| formula | case | theory | remark | result |
|---|---|---|---|---|
| 180° domain wall on (010) in polar orthorhombic (Pca21) HfO2 | with the tetragonal pattern kept and the polar layers shifted by half a cell, strained across the polar axis by 0% along a and -1.5% along b | r2SCAN+rVV10 | not checked against measurements | wall energy 447.2 mJ/m²; barrier for the whole wall to move one step (with oxygen staying in its cation tetrahedron) 91.3 mJ/m²; field that removes the barrier for the whole wall to move at 0 K (with oxygen staying in its cation tetrahedron) 4.7 MV/cm; change in polarization across the wall (with oxygen staying in its cation tetrahedron) 113.0 μC/cm²; expansion across the wall 10 pm |
| 180° domain wall on the (11-20) plane in wurtzite Al0.583Ga0.417N | the armchair inversion boundary, one random arrangement of 240 sites | r2SCAN on r2SCAN+rVV10 geometries | not checked against measurements | wall energy 327 mJ/m²; mean barrier for the wall to move one step, held flat 327 mJ/m² |
| 180° domain wall on the (11-20) plane in wurtzite GaN | the armchair inversion boundary, at -2% biaxial strain across the polar axis | HSE06 on r2SCAN+rVV10 geometries | not checked against measurements | wall energy 406.8 mJ/m²; barrier for the whole wall to move one step 370.3 mJ/m² |
| the 180° domain wall on (100) in polar orthorhombic (Pca21) Hf0.5Zr0.5O2 | with the tetragonal pattern kept and the polar layers in register, cations ordered in planes that alternate along b | LDA on r2SCAN+rVV10 geometries | not checked against measurements | wall energy 238.5 mJ/m²; barrier for the whole wall to move one step (with oxygen staying in its cation tetrahedron) 99.0 mJ/m² |
| 180° domain wall on the (10-10) plane in wurtzite GaP | the zigzag inversion boundary IDB*, at -3% biaxial strain across the polar axis | DFT (PBEsol) | not checked against measurements; sensitive to the k-mesh | wall energy 282.2 mJ/m² |
| 180° domain wall on the (31-40) plane in wurtzite AlP | an IDB* with a kink every 3½ cells, whose step moves those kinks, at -3% biaxial strain across the polar axis | HSE06 on r2SCAN+rVV10 geometries | not checked against measurements | wall energy 272.7 mJ/m²; barrier for the whole wall to move one step 143.8 mJ/m² |
| 180° domain wall on the (10-10) plane in wurtzite Al0.750Mg0.167Ta0.083N | the zigzag inversion boundary IDB*, one random arrangement of 216 sites | LDA on r2SCAN+rVV10 geometries | not checked against measurements | wall energy 189 mJ/m²; mean barrier for the wall to move one step, held flat 308 mJ/m² |
| 180° domain wall on the (31-40) plane in wurtzite BeO | an IDB* with a kink every 3½ cells, whose step moves those kinks, at -2% biaxial strain across the polar axis | HSE06 on r2SCAN+rVV10 geometries | not checked against measurements | wall energy 249.5 mJ/m²; barrier for the whole wall to move one step 161.0 mJ/m² |
| 180° domain wall on (010) in polar orthorhombic (Pca21) Hf0.625Zr0.375O2 | with the tetragonal pattern reversed and the polar layers in register, which is locally Pbca, one random arrangement of 168 sites | r2SCAN+rVV10 | not checked against measurements | wall energy -34 mJ/m²; mean barrier for the wall to move one step, held flat (with oxygen staying in its cation tetrahedron) 612 mJ/m² |
| 180-degree domain wall lying in the (110) plane of tetragonal BaTiO3 | at -2.5% biaxial strain across the polar axis | r2SCAN+rVV10 | not checked against measurements | wall energy 32 mJ/m²; barrier for the whole wall to move one step 86.6 mJ/m²; field that removes the barrier for the whole wall to move at 0 K 6.6 MV/cm; change in polarization across the wall 99.3 μC/cm²; expansion across the wall 1 pm; largest Bloch-like polar displacement in the wall 0.000 Å |
| 180° domain wall on (100) in polar orthorhombic (Pca21) ZrO2 | with the tetragonal pattern kept and the polar layers in register, strained across the polar axis by 0% along a and +3% along b | DFT (PBEsol) | not checked against measurements | wall energy 141.1 mJ/m²; barrier for the whole wall to move one step (with oxygen staying in its cation tetrahedron) 84.4 mJ/m²; change in polarization across the wall (with oxygen staying in its cation tetrahedron) 99.2 μC/cm² |
| the 180° domain wall on (10-10) in wurtzite Zn0.583Mg0.417O | the zigzag inversion boundary IDB*, one random arrangement of 216 sites | r2SCAN+rVV10 | not checked against measurements | wall energy 163 mJ/m²; mean barrier for the wall to move one step, held flat 210 mJ/m² |
| 180° domain wall on the (11-20) plane in wurtzite CdSe | the armchair inversion boundary, at -3% biaxial strain across the polar axis | LDA on r2SCAN+rVV10 geometries | not checked against measurements | wall energy 160.3 mJ/m²; barrier for the whole wall to move one step 138.2 mJ/m² |
| 180° domain wall on the (10-10) plane in wurtzite Ga0.750Y0.250N | the zigzag inversion boundary IDB*, one random arrangement of 216 sites | r2SCAN+rVV10 | not checked against measurements | wall energy 172 mJ/m²; mean barrier for the wall to move one step, held flat 383 mJ/m² |
| 180° domain wall on the (11-20) plane in wurtzite CuBr | the armchair inversion boundary, at -3% biaxial strain across the polar axis | r2SCAN meta-GGA | not checked against measurements; the cell's two walls may interact; a lower form on the path isn't counted | wall energy -59.7 mJ/m² |
| 180° domain wall on the (21-30) plane in wurtzite Al0.704Sc0.296N | an IDB* with a kink every 2½ cells, whose step moves those kinks, one random arrangement of 216 sites | r2SCAN+rVV10 | not checked against measurements | wall energy 232 mJ/m² |